Relaxed structures from a DFT study of F on Se's site in MgZn7Se8 (F-43m)

They can include metastable forms and reference structures, such as a clean host or a free molecule. Learned potentials proposed many of the starting structures, and made any amorphous part.

A periodic cell (FMg4Se31Zn28, charge -1), relaxed in r2SCAN:
64
Lattice="0 11.4043 0 -11.4043 0 0 0 0 11.4043" pbc="T T T"
Zn -2.811 2.858 0.055
Mg -5.712 5.7 0.053
Zn -0.03 5.657 0.084
Zn -8.537 8.604 0.051
Zn -2.815 8.593 0.053
Zn -5.754 11.371 0.088
Mg -11.149 0.259 0.163
F -9.806 1.551 0.172
Se -7.233 4.184 1.448
Se -9.986 7.132 1.448
Se -1.369 10.048 1.442
Se -4.278 1.423 1.453
Se -1.285 4.113 1.522
Se -4.233 7.182 1.5
Se -7.297 10.127 1.512
Zn -2.796 5.621 2.818
Zn -5.806 8.627 2.81
Zn -9.223 0.541 2.911
Zn -10.992 2.305 2.887
Zn -5.745 2.81 2.876
Zn -8.61 5.668 2.88
Zn -0.011 8.584 2.879
Zn -2.828 11.402 2.886
Se -7.236 1.456 4.247
Se -1.484 7.158 4.235
Se -4.264 9.934 4.232
Se -9.972 4.195 4.262
Se -4.292 4.27 4.265
Se -7.149 7.125 4.263
Se -10.008 9.98 4.326
Se -1.454 1.409 4.352
Mg -5.738 0.005 5.678
Zn -8.533 2.885 5.743
Zn -2.876 2.852 5.717
Zn -5.699 5.722 5.679
Mg -0.012 5.694 5.697
Zn -2.876 8.549 5.71
Zn -8.563 8.562 5.705
Zn -0.048 11.361 5.762
Se -9.985 1.43 7.147
Se -7.099 4.316 7.147
Se -4.287 7.13 7.145
Se -4.248 1.441 7.162
Se -1.483 4.251 7.177
Se -9.969 7.188 7.166
Se -7.164 9.94 7.175
Se -1.468 9.952 7.196
Zn -5.653 2.873 8.541
Zn -8.541 5.766 8.539
Zn -2.868 0.011 8.62
Zn -0.024 2.839 8.579
Zn -2.859 5.713 8.587
Zn -5.702 8.567 8.585
Zn -0.009 8.558 8.626
Zn -8.576 11.394 8.581
Se -7.043 1.406 9.919
Se -10.002 4.363 9.918
Se -1.44 1.444 10.001
Se -4.229 4.249 9.992
Se -1.429 7.116 10.036
Se -7.157 7.184 9.986
Se -9.966 9.97 9.998
Se -4.29 9.98 10.037
Zn -8.466 2.939 11.148

A periodic cell (FMg4Se31Zn28, atomic moments summing to 0.5 μB), relaxed in r2SCAN with forces of up to 0.14 eV/Å left:
64
Lattice="0 11.4043 0 -11.4043 0 0 0 0 11.4043" pbc="T T T"
Mg -5.716 5.697 0.037
Zn -0.029 5.702 0.035
Zn -8.582 8.579 0.006
Zn -2.808 8.611 0.033
Zn -5.725 11.401 0.033
Mg -11.144 0.264 0.161
F -9.872 1.577 0.683
Se -4.278 1.422 1.434
Se -9.995 7.138 1.436
Se -1.354 10.055 1.419
Se -7.219 4.193 1.458
Se -1.391 4.211 1.453
Se -4.237 7.194 1.464
Se -7.208 10.04 1.461
Zn -2.863 5.68 2.833
Zn -5.737 8.585 2.843
Zn -2.835 11.379 2.838
Zn -8.709 0.062 2.878
Zn -11.369 2.731 2.885
Zn -5.724 2.826 2.858
Zn -8.581 5.702 2.85
Zn -0.032 8.58 2.854
Se -7.201 1.464 4.24
Se -9.95 4.218 4.233
Se -1.482 7.162 4.232
Se -4.248 9.951 4.241
Se -1.462 1.402 4.313
Se -4.293 4.272 4.277
Se -7.134 7.126 4.271
Se -10.008 9.948 4.322
Mg -5.699 0.019 5.698
Zn -8.57 2.849 5.729
Zn -2.878 2.855 5.733
Zn -5.724 5.698 5.708
Mg -0.005 5.711 5.691
Zn -8.552 8.532 5.732
Zn -2.873 8.548 5.716
Zn -0.023 11.395 5.729
Se -9.99 1.429 7.143
Se -4.287 7.127 7.138
Se -1.442 9.971 7.149
Se -4.244 1.456 7.198
Se -7.139 4.285 7.15
Se -1.472 4.264 7.166
Se -9.962 7.168 7.186
Se -7.147 9.948 7.162
Zn -2.826 0.002 8.595
Zn -0.035 2.848 8.56
Zn -5.705 2.869 8.576
Zn -8.558 5.73 8.579
Zn -2.862 5.716 8.58
Zn -5.702 8.565 8.579
Zn -0.003 8.582 8.592
Zn -8.571 11.375 8.553
Se -7.125 1.412 9.963
Se -1.408 1.436 9.998
Se -4.242 4.25 9.976
Se -10.014 4.307 9.962
Se -1.431 7.144 10.001
Se -7.162 7.178 9.977
Se -9.972 10 9.997
Se -4.274 9.989 10.004
Zn -8.543 2.892 11.275
Zn -2.842 2.82 11.398

A periodic cell (FMg4Se31Zn28, charge +1), relaxed in r2SCAN:
64
Lattice="0 11.4043 0 -11.4043 0 0 0 0 11.4043" pbc="T T T"
Zn -2.856 2.817 0.04
Zn -11.379 5.695 0.03
Zn -2.88 8.549 0.025
Se -4.285 1.385 1.421
Se -7.171 4.248 1.425
Se -1.438 4.287 1.434
Se -9.979 7.141 1.423
Se -7.132 9.959 1.413
Se -9.959 1.448 1.45
Se -4.254 7.142 1.451
Se -1.468 9.926 1.462
Zn -5.725 2.82 2.792
Zn -0.02 2.829 2.842
Zn -8.59 5.683 2.814
Zn -5.697 8.542 2.825
Zn -8.581 11.376 2.833
Zn -2.852 5.73 2.862
Zn -0.054 8.528 2.89
Zn -2.857 11.373 2.865
Se -7.198 1.473 4.203
Se -9.976 4.246 4.229
Se -4.268 4.236 4.249
Se -4.283 9.936 4.242
Se -1.439 1.416 4.277
Se -7.151 7.127 4.25
Se -1.564 7.192 4.333
Se -9.994 9.958 4.273
Zn -6.023 5.372 5.396
Mg -5.736 0.026 5.659
Zn -8.614 2.817 5.679
Zn -2.882 2.793 5.717
Mg -0.02 5.724 5.681
Zn -8.579 8.546 5.709
Zn -0.024 11.375 5.692
Zn -2.965 8.624 5.805
Se -9.985 1.388 7.118
Se -7.163 4.23 7.145
Se -1.448 4.207 7.13
Se -9.947 7.142 7.149
F -4.262 7.843 7.134
Se -7.155 9.941 7.115
Se -1.434 9.971 7.149
Se -4.241 1.412 7.16
Zn -5.598 8.624 8.437
Zn -11.367 2.82 8.55
Zn -5.699 2.78 8.521
Zn -11.383 8.544 8.524
Zn -8.543 11.373 8.54
Zn -2.82 0.004 8.586
Zn -8.549 5.731 8.567
Zn -2.556 5.394 8.855
Se -7.067 7.195 9.837
Se -9.936 9.918 9.928
Se -7.132 1.411 9.966
Se -1.444 1.476 9.958
Se -4.279 4.194 9.95
Se -9.969 4.284 9.969
Se -1.412 7.141 9.99
Se -4.255 9.972 9.968
Zn -8.569 2.827 11.395
Mg -5.719 5.722 11.376
Zn -8.515 8.526 11.355
Mg -11.401 11.376 11.398
Zn -5.716 11.374 11.386

A periodic cell (FMg4Se31Zn28, charge -1), relaxed in r2SCAN with forces of up to 0.14 eV/Å left:
64
Lattice="0 11.4043 0 -11.4043 0 0 0 0 11.4043" pbc="T T T"
Mg -11.4 11.366 0
Zn -5.704 11.366 0.037
Se -4.267 1.413 1.407
Se -7.167 4.254 1.433
Se -1.431 4.283 1.422
Se -9.962 7.096 1.441
Se -7.125 9.918 1.449
Se -9.949 1.436 1.454
Se -4.243 7.135 1.457
Se -1.45 9.888 1.451
Zn -5.719 2.827 2.81
Zn -0.008 2.848 2.828
Zn -8.575 11.358 2.846
Zn -2.844 11.372 2.812
Zn -8.482 5.714 2.919
Zn -2.889 5.662 2.878
Zn -5.724 8.457 2.898
Zn -0.029 8.494 2.884
Se -7.194 1.449 4.209
Se -1.389 1.36 4.24
Se -9.96 4.247 4.232
Se -4.281 4.181 4.24
Se -4.276 9.965 4.201
Se -1.558 7.171 4.324
Se -9.959 9.908 4.283
Se -6.98 7.009 4.43
Mg -5.714 0.019 5.685
Zn -8.592 2.822 5.696
Zn -2.816 2.79 5.658
Mg -0.039 5.68 5.719
Zn -8.512 8.457 5.698
Zn -11.37 11.366 5.703
Zn -2.885 8.713 5.751
Zn -5.345 5.6 6.072
Se -10.001 1.414 7.141
Se -7.17 4.186 7.132
Se -1.509 4.217 7.141
Se -7.189 9.962 7.129
Se -4.246 1.443 7.165
Se -9.95 7.129 7.166
F -4.225 8.229 7.16
Se -1.378 9.998 7.172
Zn -3.609 5.528 7.776
Zn -0.032 2.882 8.546
Zn -8.528 5.667 8.533
Zn -5.633 8.693 8.502
Zn -2.838 0.018 8.571
Zn -5.747 2.806 8.604
Zn -0.041 8.458 8.619
Zn -8.589 11.371 8.557
Se -7.078 7.18 9.849
Se -4.246 4.225 9.895
Se -1.536 7.026 9.871
Se -7.16 1.36 10.01
Se -1.437 1.462 9.966
Se -9.983 4.285 9.979
Se -9.946 9.89 9.952
Se -4.237 9.995 10.021
Zn -8.577 2.845 11.4
Zn -2.866 2.876 11.378
Mg -5.678 5.684 11.353
Zn -0.062 5.745 11.354
Zn -8.521 8.498 11.384
Zn -2.796 8.46 11.363

A periodic cell (FMg4Se31Zn28, atomic moments summing to 0.5 μB), relaxed in r2SCAN with forces of up to 0.16 eV/Å left:
64
Lattice="0 11.4043 0 -11.4043 0 0 0 0 11.4043" pbc="T T T"
Zn -2.853 2.829 0.018
Zn -0.008 5.699 0.01
Se -9.964 1.444 1.445
Se -4.278 1.398 1.421
Se -7.17 4.24 1.434
Se -1.439 4.28 1.439
Se -9.985 7.13 1.428
Se -1.467 9.917 1.446
Se -7.138 9.963 1.415
Se -4.263 7.142 1.457
Zn -5.711 2.84 2.826
Zn -0.028 2.826 2.849
Zn -8.56 5.692 2.845
Zn -5.736 8.524 2.847
Zn -8.575 11.385 2.837
Zn -2.877 5.706 2.878
Zn -0.041 8.535 2.881
Zn -2.861 11.368 2.855
Se -7.185 1.462 4.218
Se -9.966 4.234 4.232
Se -4.281 9.935 4.229
Se -1.438 1.402 4.268
Se -4.28 4.255 4.276
Se -7.102 7.091 4.308
Se -1.539 7.178 4.314
Se -9.99 9.963 4.269
Mg -5.72 0.011 5.675
Zn -8.578 2.835 5.699
Zn -2.875 2.823 5.7
Mg -0.021 5.695 5.692
Zn -8.573 8.521 5.689
Zn -0.021 11.378 5.704
Zn -5.627 5.703 5.782
Zn -2.946 8.597 5.771
Se -9.981 1.4 7.126
Se -1.476 4.228 7.138
Se -7.136 4.266 7.127
F -4.251 7.846 7.099
Se -7.152 9.92 7.116
Se -1.434 9.973 7.141
Se -4.252 1.433 7.159
Se -9.951 7.134 7.155
Zn -5.602 8.55 8.429
Zn -5.723 2.828 8.537
Zn -11.392 2.851 8.528
Zn -2.918 5.666 8.502
Zn -0.016 8.514 8.538
Zn -8.539 11.364 8.53
Zn -2.832 0.008 8.576
Zn -8.533 5.71 8.569
Se -4.258 4.204 9.939
Se -1.472 7.094 9.939
Se -7.081 7.18 9.872
Se -9.941 9.908 9.921
Se -7.139 1.401 9.97
Se -1.437 1.466 9.95
Se -9.978 4.283 9.972
Se -4.259 9.96 9.956
Zn -8.569 2.829 11.389
Mg -5.701 5.687 11.376
Zn -8.53 8.526 11.372
Zn -2.873 8.521 11.403
Mg -11.4 11.37 11.386
Zn -5.698 11.372 11.382

A periodic cell (FMg4Se31Zn28, charge +1), relaxed in r2SCAN with forces of up to 0.14 eV/Å left:
64
Lattice="0 11.4043 0 -11.4043 0 0 0 0 11.4043" pbc="T T T"
Mg -5.729 5.674 0.029
Zn -2.786 8.61 0.003
Mg -11.145 0.246 0.086
F -9.855 1.42 0.809
Se -4.278 1.424 1.424
Se -7.249 4.163 1.44
Se -1.456 4.301 1.385
Se -9.98 7.134 1.423
Se -4.221 7.185 1.425
Se -7.108 9.954 1.378
Se -1.339 10.067 1.4
Zn -5.708 2.851 2.818
Zn -8.572 5.699 2.82
Zn -2.887 5.731 2.849
Zn -5.68 8.523 2.843
Zn -0.034 8.562 2.807
Zn -2.847 11.374 2.805
Zn -0.347 3.146 3.144
Zn -8.285 11.099 3.1
Se -7.185 1.478 4.231
Se -9.948 4.237 4.246
Se -1.466 7.181 4.223
Se -4.239 9.952 4.216
Se -1.462 1.395 4.303
Se -4.296 4.272 4.261
Se -7.143 7.117 4.25
Se -10.01 9.96 4.29
Zn -11.393 0.014 5.745
Mg -5.671 0.02 5.706
Zn -8.588 2.828 5.748
Zn -2.894 2.865 5.735
Zn -5.725 5.697 5.694
Mg -11.399 5.751 5.72
Zn -8.545 8.518 5.726
Zn -2.869 8.559 5.699
Se -7.14 4.269 7.12
Se -1.473 4.269 7.148
Se -4.284 7.119 7.109
Se -7.134 9.931 7.137
Se -1.424 9.979 7.124
Se -9.984 1.423 7.156
Se -4.235 1.465 7.201
Se -9.936 7.171 7.204
Zn -0.038 2.873 8.545
Zn -8.536 11.359 8.535
Zn -5.721 2.864 8.566
Zn -8.546 5.68 8.576
Zn -2.873 5.716 8.564
Zn -5.687 8.535 8.555
Zn 0 8.584 8.587
Zn -2.818 11.402 8.587
Se -7.152 7.149 9.947
Se -7.135 1.401 9.963
Se -1.411 1.458 9.979
Se -4.254 4.246 9.952
Se -9.997 4.261 9.985
Se -1.42 7.135 9.979
Se -9.947 9.987 9.973
Se -4.263 9.977 9.98
Zn -8.592 2.792 11.327
Zn -5.675 0.015 11.381
Zn -2.876 2.819 11.373
Zn -11.383 5.729 11.392
Zn -8.58 8.528 11.365

A periodic cell (FMg4Se31Zn28, charge +1), relaxed in r2SCAN:
64
Lattice="0 11.4043 0 -11.4043 0 0 0 0 11.4043" pbc="T T T"
Mg -5.736 5.679 0.021
Mg -11.154 0.262 0.085
F -9.891 1.484 0.788
Se -4.274 1.433 1.417
Se -7.25 4.159 1.426
Se -1.455 4.303 1.373
Se -9.99 7.141 1.412
Se -4.229 7.192 1.414
Se -7.115 9.968 1.373
Se -1.337 10.082 1.385
Zn -5.704 2.863 2.812
Zn -8.561 5.714 2.802
Zn -2.885 5.74 2.838
Zn -5.685 8.529 2.829
Zn -0.041 8.571 2.799
Zn -2.846 11.373 2.802
Zn -0.336 3.157 3.128
Zn -8.263 11.098 3.12
Se -7.176 1.491 4.23
Se -9.936 4.25 4.229
Se -4.291 4.288 4.248
Se -7.143 7.124 4.239
Se -1.464 7.186 4.215
Se -4.247 9.96 4.208
Se -1.455 1.408 4.285
Se -10.011 9.97 4.282
Zn -11.401 0.027 5.738
Mg -5.663 0.032 5.704
Zn -8.589 2.838 5.74
Zn -2.889 2.88 5.724
Zn -5.722 5.716 5.68
Mg -11.397 5.756 5.704
Zn -8.553 8.519 5.729
Zn -2.871 8.571 5.682
Se -9.982 1.43 7.148
Se -7.136 4.281 7.107
Se -1.464 4.28 7.135
Se -4.278 7.133 7.101
Se -7.138 9.949 7.122
Se -1.428 9.987 7.117
Se -4.222 1.473 7.187
Se -9.942 7.173 7.199
Zn -5.714 2.875 8.544
Zn -0.04 2.877 8.542
Zn -2.873 5.722 8.547
Zn -5.682 8.56 8.534
Zn -8.534 11.365 8.537
Zn -2.814 0.007 8.585
Zn -8.526 5.702 8.573
Zn -0.006 8.59 8.583
Se -7.124 1.409 9.947
Se -4.261 4.262 9.942
Se -7.139 7.175 9.943
Se -1.414 1.463 9.978
Se -9.99 4.271 9.962
Se -1.429 7.142 9.971
Se -9.955 9.996 9.971
Se -4.263 9.988 9.974
Zn -8.598 2.783 11.308
Zn -5.68 0.028 11.377
Zn -2.883 2.832 11.361
Zn -11.39 5.728 11.37
Zn -8.588 8.537 11.362
Zn -2.798 8.629 11.394

A periodic cell (FMg4Se31Zn28, atomic moments summing to 0.4 μB), relaxed in r2SCAN:
64
Lattice="0 11.4043 0 -11.4043 0 0 0 0 11.4043" pbc="T T T"
Mg -11.081 0.331 0.282
F -9.44 1.147 0.931
Se -4.257 1.423 1.399
Se -7.194 4.198 1.437
Se -1.441 4.295 1.418
Se -9.976 7.127 1.401
Se -4.229 7.203 1.414
Se -7.123 9.981 1.361
Se -1.355 10.054 1.394
Zn -0.045 2.708 2.732
Zn -5.671 2.85 2.819
Zn -8.594 5.676 2.835
Zn -2.859 5.735 2.821
Zn -5.712 8.551 2.819
Zn -0.017 8.577 2.802
Zn -8.504 11.377 2.787
Zn -2.823 11.39 2.827
Se -7.196 1.477 4.171
Se -10.005 4.181 4.157
Se -7.145 7.122 4.233
Se -1.447 7.183 4.212
Se -4.246 9.946 4.202
Se -9.98 10.021 4.21
Se -1.472 1.432 4.296
Se -4.274 4.289 4.253
Mg -5.703 0.019 5.663
Zn -0.007 0.022 5.674
Zn -8.596 2.86 5.66
Zn -2.878 2.864 5.722
Mg -11.384 5.701 5.662
Zn -5.713 5.71 5.672
Zn -8.56 8.558 5.667
Zn -2.842 8.571 5.678
Se -9.976 1.427 7.105
Se -7.135 4.267 7.083
Se -1.441 4.251 7.144
Se -4.268 7.132 7.094
Se -7.161 9.948 7.127
Se -1.405 9.987 7.115
Se -4.233 1.442 7.176
Se -9.944 7.176 7.159
Zn -0.02 2.827 8.544
Zn -5.692 2.868 8.522
Zn -8.557 5.672 8.536
Zn -2.833 5.717 8.529
Zn -5.693 8.553 8.522
Zn -8.578 11.37 8.535
Zn -2.779 0.02 8.588
Zn -11.384 8.595 8.582
Se -7.092 1.393 9.914
Se -4.228 4.248 9.918
Se -7.169 7.163 9.911
Se -4.247 9.978 9.948
Se -1.363 1.441 10.024
Se -9.966 4.219 9.991
Se -1.396 7.125 9.963
Se -9.987 10.035 10.006
Zn -8.587 8.559 11.35
Zn -5.666 -0.001 11.37
Zn -8.487 2.774 11.35
Zn -2.826 2.855 11.38
Zn -11.394 5.677 11.398
Mg -5.707 5.697 11.389
Zn -2.777 8.599 11.382

A periodic cell (FMg4Se31Zn28, atomic moments summing to 0.4 μB), relaxed in r2SCAN:
64
Lattice="0 11.4043 0 -11.4043 0 0 0 0 11.4043" pbc="T T T"
Mg -5.73 5.691 0.014
Zn -0.036 5.679 0.034
Zn -2.802 8.597 0.013
Mg -11.101 0.35 0.347
F -9.42 1.079 1.042
Se -4.283 1.413 1.416
Se -1.494 4.29 1.435
Se -9.999 7.12 1.425
Se -4.253 7.196 1.442
Se -7.131 9.954 1.39
Se -1.386 10.053 1.426
Se -7.215 4.19 1.468
Zn -0.086 2.696 2.726
Zn -5.695 2.83 2.84
Zn -0.045 8.572 2.824
Zn -8.519 11.386 2.773
Zn -8.626 5.661 2.863
Zn -2.889 5.733 2.855
Zn -5.737 8.528 2.858
Zn -2.865 11.38 2.855
Se -7.215 1.462 4.191
Se -10.042 4.159 4.172
Se -1.472 7.176 4.245
Se -4.275 9.931 4.239
Se -9.998 10.024 4.214
Se -1.496 1.414 4.313
Se -4.294 4.272 4.272
Se -7.171 7.096 4.265
Mg -5.734 0.005 5.695
Zn -0.033 0.004 5.695
Zn -8.63 2.836 5.67
Zn -2.889 2.851 5.739
Zn -5.733 5.683 5.702
Mg -0.008 5.682 5.688
Zn -2.882 8.544 5.715
Zn -8.586 8.554 5.677
Se -10 1.41 7.133
Se -7.18 4.251 7.101
Se -4.303 7.113 7.131
Se -1.431 9.972 7.127
Se -4.254 1.436 7.196
Se -1.475 4.242 7.184
Se -9.97 7.171 7.178
Se -7.197 9.935 7.159
Zn -5.737 2.846 8.533
Zn -0.045 2.814 8.571
Zn -8.589 5.666 8.565
Zn -2.88 5.697 8.577
Zn -5.732 8.537 8.556
Zn -0.007 8.593 8.603
Zn -8.602 11.361 8.575
Zn -2.81 11.402 8.599
Se -4.28 4.222 9.942
Se -7.202 7.148 9.946
Se -7.121 1.382 9.96
Se -1.39 1.42 10.045
Se -10.002 4.212 10.031
Se -1.426 7.122 9.986
Se -10.022 10.036 10.044
Se -4.271 9.963 9.972
Zn -8.504 2.783 11.374
Zn -2.861 2.838 11.387
Zn -8.611 8.556 11.374
Zn -5.682 11.38 11.397

A periodic cell (FMg8Se63Zn56, charge -1), relaxed in r2SCAN:
128
Lattice="-11.4043 0 11.4043 0 11.4043 11.4043 -11.4043 11.4043 0" pbc="T T T"
Zn -8.555 5.721 2.85
Zn -5.687 2.848 2.851
Zn -11.405 8.597 2.863
Zn -14.214 11.405 2.868
Zn -9.214 11.954 2.89
Zn -10.966 13.708 2.859
Se -4.254 4.28 4.258
Se -7.122 7.156 4.254
Se -10.001 9.983 4.313
Se -12.839 12.809 4.329
Zn -8.547 2.857 5.706
Zn -2.835 2.861 5.693
Zn -5.685 5.727 5.665
Zn -8.548 8.584 5.683
Zn -11.453 11.354 5.743
Se -7.107 4.295 7.106
Se -4.266 7.142 7.117
Se -9.951 7.185 7.138
Se -9.981 12.831 7.121
Se -15.624 12.855 7.144
Se -12.864 9.939 7.19
Se -7.152 9.958 7.165
Se -12.859 15.658 7.171
Zn -5.655 2.868 8.508
Zn -8.536 5.754 8.505
Zn -8.559 11.416 8.546
Zn -11.397 14.252 8.548
Zn -14.251 5.692 8.572
Zn -2.84 5.729 8.557
Zn -11.404 8.53 8.586
Zn -17.112 8.552 8.57
Zn -5.684 8.573 8.552
Zn -14.275 11.401 8.588
Zn -5.678 14.251 8.573
Zn -8.555 17.129 8.575
Se -9.996 4.352 9.888
Se -7.142 7.167 9.945
Se -18.445 12.806 9.89
Se -15.641 15.664 9.945
Se -12.827 7.099 10.014
Se -9.939 9.944 9.953
Se -15.698 9.969 10.01
Se -4.256 9.988 9.986
Se -7.123 12.825 9.989
Se -12.862 12.866 9.955
Se -9.981 15.682 9.988
Se -12.819 18.552 9.988
Zn -8.471 2.924 11.126
Zn -14.179 2.866 11.436
Mg -17.093 5.708 11.409
Zn -14.267 8.535 11.42
Zn -8.551 8.546 11.409
Zn -19.931 8.625 11.434
Mg -11.404 11.401 11.41
Zn -5.684 11.412 11.417
Zn -14.264 14.256 11.409
Zn -8.547 14.262 11.409
Mg -17.113 17.098 11.424
Zn -11.395 17.126 11.417
Zn -14.185 20.031 11.43
Zn -11.427 5.637 11.456
Zn -17.165 11.365 11.457
Mg -22.551 11.654 11.534
F -21.213 12.948 11.549
Se -9.978 7.117 12.83
Se -7.122 9.972 12.836
Se -15.693 12.829 12.829
Se -4.253 12.83 12.839
Se -18.629 15.586 12.813
Se -12.832 15.683 12.833
Se -15.623 18.589 12.845
Se -9.975 18.556 12.838
Se -12.755 21.462 12.833
Se -12.659 4.101 12.91
Se -15.643 7.15 12.891
Se -12.864 9.943 12.866
Se -18.692 10.132 12.897
Se -9.943 12.863 12.868
Se -7.157 15.65 12.869
Zn -14.161 5.619 14.193
Zn -17.19 8.648 14.174
Zn -11.4 8.547 14.255
Zn -14.265 11.409 14.254
Zn -8.548 11.405 14.26
Zn -17.157 14.227 14.255
Zn -11.404 14.261 14.259
Zn -19.987 17.062 14.255
Zn -14.264 17.112 14.258
Zn -17.1 19.948 14.26
Se -12.856 7.145 15.633
Se -15.667 9.951 15.628
Se -18.631 12.856 15.619
Se -21.36 15.603 15.632
Se -12.868 18.571 15.641
Se -15.64 21.341 15.643
Se -9.972 9.973 15.682
Se -12.834 12.833 15.681
Se -7.153 12.86 15.654
Se -15.707 15.671 15.661
Se -9.943 15.652 15.65
Se -18.538 18.504 15.662
Zn -14.255 8.56 17.07
Mg -17.141 11.424 17.068
Zn -11.4 11.409 17.11
Zn -19.925 14.293 17.108
Zn -14.277 14.257 17.102
Mg -22.797 17.082 17.084
Zn -17.11 17.102 17.114
Mg -11.41 17.11 17.105
Zn -19.955 19.937 17.103
Zn -14.263 19.947 17.116
Mg -17.1 22.796 17.109
Se -12.832 9.975 18.521
Se -9.971 12.832 18.533
Se -15.684 18.519 18.549
Se -15.651 12.849 18.562
Se -12.875 15.643 18.557
Se -18.518 15.691 18.574
Se -21.358 18.562 18.567
Se -18.568 21.331 18.561
Zn -11.392 8.584 19.972
Zn -14.226 11.417 19.971
Zn -11.425 14.243 19.963
Zn -19.967 22.788 19.967
Se -12.826 12.836 21.38
Se -15.621 15.633 21.38
Se -18.569 18.581 21.376
Se -21.369 21.377 21.379

A periodic cell (FMg8Se63Zn56, atomic moments summing to 0.4 μB), relaxed in r2SCAN with forces of up to 0.11 eV/Å left:
128
Lattice="-11.4043 0 11.4043 0 11.4043 11.4043 -11.4043 11.4043 0" pbc="T T T"
Zn -5.698 2.852 2.849
Zn -8.554 5.71 2.847
Zn -8.708 11.487 2.913
Zn -11.326 14.115 2.92
Se -4.263 4.279 4.267
Se -7.124 7.141 4.267
Se -10.012 9.949 4.324
Se -12.851 12.793 4.316
Zn -8.548 2.856 5.698
Zn -2.859 2.86 5.714
Zn -5.686 5.721 5.682
Zn -8.542 8.544 5.719
Zn -8.537 14.26 5.725
Zn -11.422 11.384 5.75
Se -7.113 4.289 7.112
Se -4.266 7.136 7.124
Se -9.976 12.828 7.137
Se -9.952 7.157 7.164
Se -7.147 9.944 7.166
Se -12.853 9.955 7.163
Se -15.65 12.856 7.162
Se -12.861 15.656 7.165
Zn -5.684 2.871 8.536
Zn -8.534 5.721 8.536
Zn -2.846 5.72 8.561
Zn -11.407 8.539 8.572
Zn -5.685 8.555 8.565
Zn -14.273 11.404 8.575
Zn -8.548 11.403 8.556
Zn -11.405 14.259 8.557
Se -10.006 4.301 9.926
Se -9.941 9.939 9.947
Se -18.509 12.806 9.929
Se -12.864 12.861 9.95
Se -12.838 7.107 9.996
Se -7.147 7.155 9.953
Se -15.702 9.971 9.998
Se -4.256 9.982 9.984
Se -7.121 12.826 9.981
Se -15.648 15.66 9.951
Se -9.975 15.681 9.981
Se -12.819 18.549 9.983
Zn -8.556 2.854 11.239
Zn -14.22 2.845 11.404
Mg -17.098 5.706 11.408
Zn -11.408 5.682 11.418
Zn -14.268 8.544 11.41
Zn -19.961 8.586 11.405
Zn -8.547 8.551 11.401
Zn -17.13 11.406 11.423
Mg -11.403 11.399 11.405
Zn -5.692 11.407 11.408
Zn -14.255 14.26 11.4
Zn -8.549 14.257 11.405
Mg -17.12 17.088 11.428
Zn -11.399 17.115 11.407
Zn -14.193 20.017 11.417
Mg -22.569 11.643 11.505
F -21.296 12.948 12.005
Se -9.98 7.12 12.824
Se -7.124 9.973 12.829
Se -15.686 12.828 12.825
Se -4.265 12.831 12.831
Se -18.636 15.576 12.822
Se -12.832 15.68 12.83
Se -9.978 18.543 12.832
Se -15.629 18.579 12.839
Se -12.756 21.455 12.825
Se -12.749 4.19 12.867
Se -15.648 7.156 12.884
Se -12.867 9.94 12.86
Se -18.615 10.056 12.865
Se -9.945 12.86 12.861
Se -7.156 15.651 12.864
Zn -14.218 5.677 14.243
Zn -8.565 5.682 14.23
Zn -17.135 8.594 14.237
Zn -17.131 14.243 14.232
Zn -14.266 17.111 14.248
Zn -17.101 19.946 14.245
Zn -11.424 19.97 14.248
Zn -14.247 22.791 14.241
Zn -11.406 8.551 14.251
Zn -14.258 11.405 14.25
Zn -8.55 11.405 14.253
Zn -11.403 14.257 14.252
Se -12.853 7.15 15.648
Se -15.655 9.949 15.644
Se -18.586 12.869 15.642
Se -7.156 12.86 15.647
Se -21.331 15.62 15.643
Se -9.944 15.649 15.645
Se -12.871 18.564 15.639
Se -15.644 21.337 15.636
Se -9.979 9.971 15.674
Se -12.835 12.828 15.673
Se -15.704 15.671 15.656
Se -18.539 18.508 15.656
Zn -8.559 8.534 17.09
Zn -14.25 8.558 17.094
Mg -17.109 11.41 17.103
Zn -11.403 11.408 17.097
Zn -14.277 14.251 17.09
Mg -22.798 17.097 17.103
Zn -17.113 17.101 17.098
Mg -11.408 17.106 17.1
Zn -14.261 19.951 17.107
Mg -17.102 22.799 17.1
Se -12.826 9.979 18.526
Se -9.979 12.828 18.523
Se -12.882 15.645 18.545
Se -18.525 15.681 18.548
Se -15.691 18.522 18.531
Se -18.567 21.33 18.546
Se -15.641 12.854 18.57
Se -21.357 18.569 18.57
Zn -8.563 11.38 19.934
Zn -11.431 14.246 19.934
Zn -11.399 8.585 19.973
Zn -14.228 11.407 19.973
Zn -17.089 14.253 19.965
Zn -19.958 17.122 19.963
Zn -14.26 17.102 19.956
Zn -17.114 19.954 19.958
Se -12.82 12.843 21.373
Se -15.632 15.639 21.367
Se -18.57 18.574 21.367
Se -21.364 21.392 21.378
